Simulation summary

OH-covered monoclinic HfO2(-111) (2.3 terminal OH nm⁻², 2.3 bridging OH nm⁻²), band of the symmetric C-H stretch of CH3 bonded to C (one mode per cell) at the reacting site after the step O-H* + ZnEt2 → O-ZnEt* + C2H6, computational cell 1.3 nm² in area
functional: PBEsol
remark: the product may have lower forms
d_avg of the bonds involved in the stretching mode: 1.107 Å

bare Al(111), C atom (bonded to 3 H and O) of intact adsorbed MeOH, coverage 0.91 per nm²
functional: PBEsol ΔSCF on r2SCAN+rVV10 geometries
remark: not checked against measurements
core-level C 1s binding-energy shift (relative to C bonded to 3 H and O in gaseous MeOH, after adding the adsorbate-free surface's work function): -1.36 eV